Calculated properties

gaseous Ta(NEt)I3, name: (ethylimido)triiodotantalum
functional: ωB97M-V//ωB97X-D3(BJ)
remark: not checked against measurements; probably a little low, as the bonds to iodine come out too short
vertical electron affinity EA_v: 1.49 eV
vertical detachment energy (VDE) of the anion: 2.06 eV

amorphous gallium-zinc oxide (1:1 Ga:Zn), O atom (neighbours Ga at 1.93 Å (which has 5 O), Zn at 2.00 Å (5 O), Zn at 2.01 Å (4 O), Zn at 2.06 Å (4 O)), defect-free quenched configuration #2
functional: HSE06 ΔSCF on r²SCAN geometries
remark: not checked against measurements; a learned potential made the glass
O 1s core-level binding energy shift relative to the O average in the defect-free film: -0.23 eV